Computed values

rhombohedral Ga₈MgPd₆ in R3̄, rhombohedral
functional: r²SCAN
density of states within about 0.4 eV of the Fermi level: 0.260 states/eV per atom

AlSbSe4 in C2/m
functional: HSEsol
density of states within about 0.4 eV of the Fermi level: 0.317 states/eV per atom

tetragonal ordered YGa₀.₂Al₀.₈ in P4/mmm, tetragonal
functional: MACE-MPA-0 (machine-learned potential)
elastic constant C44: 53.50 GPa
Poisson's ratio (Hill average): 0.264
longitudinal speed of sound in a polycrystal: 5.069 km/s
transverse speed of sound in a polycrystal: 2.871 km/s
elastic Debye temperature: 330.8 K

rhombohedral LaO₂Y in R3̄m, rhombohedral
functional: r²SCAN
energy of formation: -3.1 eV/atom

KGaTe2 in I-42d
functional: SevenNet-0 (machine-learned potential)
remark: doubtful: the cell is unstable against strain in DFT
elastic constant C11: 32.10 GPa
elastic constant C12: 16.66 GPa
elastic constant C13: 12.49 GPa
elastic constant C33: 15.57 GPa
elastic constant C44: 6.43 GPa

orthorhombic Al₂GaHf₃NiPd₂(010) surface in Amm2, orthorhombic, 6.1-Å-thick slab
functional: HSE
density of states within about 0.2 eV of the Fermi level: 0.590 states/eV per atom

Hf5SnSb2 in I4/mcm, (101) surface, 5.0 Å film
functional: vdW-DF-C09
density of states within about 0.2 eV of the Fermi level: 0.982 states/eV per atom

orthorhombic AlIn₄PSb₄(100) surface in Imm2, orthorhombic, 6.7-Å-thick slab
functional: GGA-PBEsol
surface energy: 0.5 J/m2

rhombohedral AlO₆Sc₂Y in R3, rhombohedral, tin dopant on an aluminum site, 1/4 substitution
functional: AM05
remark: doubtful: it includes the strain energy of another functional's geometry
substitution energy: 4.7 eV

cubic K₂PRb in Fm3̄m, cubic
functional: r2SCAN+SOC
energy of formation: -0.3 eV/atom

orthorhombic GeNiSc(010) surface in Pnma, orthorhombic, 8.1-Å-thick slab
functional: GGA-PBEsol
density of states within about 0.2 eV of the Fermi level: 0.399 states/eV per atom

orthorhombic Co₅Nb(100) surface in Cmmm, orthorhombic, 3.6-Å-thick slab
functional: HSE
net moment: 1.3 μB/atom

As₄CuPdSr₂, (110) film, film thickness ~8 Å, plane indexed on the ordered lattice, Pt replacing the outermost Pd atoms
functional: BEEF-vdW
density of states within about 0.2 eV of the Fermi level: 0.462 states/eV per atom

hexagonal In₃Zr₅ in P6₃/mcm, hexagonal, neutral zirconium vacancy defect (8-fold site), 32-atom supercell, Zr-rich conditions
functional: r2SCAN+SOC
defect formation energy: 2.5 eV

tetragonal AlHf₄P(101) surface in P4/mcc, tetragonal, 6.1-Å-thick slab
functional: r²SCAN
computed band gap: 0.0 eV

IrCoSi in P4/nmm, Fe substituting for Ir, 1 in 8
functional: HLE17
spin polarisation near the Fermi level: -50.80 %
largest spin moment on one atom: 2.732 μB